First-principles data

We ran r2SCAN on N at an interstitial site in baddeleyite-type hafnia (charge -1, at a 3-fold site of O, C1 symmetry, local vibrational mode: the only one, mainly a stretch of O-N) (remark: its lab check passed, but had no case like this; the structure may be metastable in r2SCAN) and found that its change in harmonic vibrational frequency on ¹⁵N labelling of the ¹⁴N atom of the defect is -15.3 cm-1 and its harmonic isotopic shift on replacing ¹⁶O with ¹⁸O at a site 1.50 Å from the defect's N is -22.7 cm-1.